When MoVAs2 [#164] is calculated with PET-OMat-S (machine-learned potential), the formation energy from the elements is -0.31 eV/atom.

When SnZr2SrBa2O9 [#156] is calculated with MACE-MPA-0 (machine-learned potential), the formation energy from the elements is -3.04 eV/atom.

We ran r2SCAN+rVV10 on a sheet of HfSnO3 [#148] (number of layers: 1) and found that its formation energy from the elements is -2.81 eV/atom.

When AlSrSi [#187] is calculated with WC (remark: doubtful: it includes the strain energy of another functional's geometry), the formation energy from the elements is -0.42 eV/atom.

When In2GaAl3P6 [Cm] is calculated with PET-OMat-S+D3(BJ) (machine-learned potential), the formation energy from the elements is -0.40 eV/atom.

When AlIn3Ga2P2Sb4 [C2] is calculated with DFT (LDA), the formation energy from the elements is -0.16 eV/atom.

When MoVH [#8] is calculated with AM05, the formation energy from the elements is -0.16 eV/atom.

We ran PBE+D3(BJ) on a sheet of SbP2 [#11] (number of layers: 1) and found that its formation energy from the elements is 0.42 eV/atom.

When InSb [Pmmn] is calculated with DFT-PBE, the formation energy from the elements is 0.02 eV/atom. Experiment gives InSb (cubic, F-43m) a formation enthalpy of -30.5 kJ/mol, or -0.158 eV/atom (298 K).

We ran PET-MAD-S 1.6+D3(BJ) (machine-learned potential) on alpha′-digallium trisulfide [#9] and found that its formation energy from the elements is -0.90 eV/atom. Measurements on Ga2S3 (Cc) find a formation enthalpy of -122.8 kcal/mol (298 K).

We ran PET-MAD-S 1.6 (machine-learned potential) on Sn3Ge4C [P-43m] and found that its formation energy from the elements is 0.40 eV/atom.

We ran rev-vdW-DF2 on ordered InAs0.6Sb0.4 [#8] and found that its formation energy from the elements is -0.12 eV/atom.

When TaNbV2O10 [P1] is calculated with DFT-PBE (remark: doubtful: it includes the strain energy of another functional's geometry), the formation energy from the elements is -2.50 eV/atom.

We ran r2SCAN+D4 on a sheet of Sb2SeTe2 [#160] (number of layers: 1) (remark: doubtful: it includes the strain energy of another functional's geometry) and found that its formation energy from the elements is -0.11 eV/atom.

We ran optB86b-vdW on Al2TiScO6 [#146] (remark: doubtful: it includes the strain energy of another functional's geometry) and found that its formation energy from the elements is -3.28 eV/atom.

When KLiBi2Al2Ta2O12 [I4mm] is calculated with DFT-PBE, the formation energy from the elements is -2.34 eV/atom.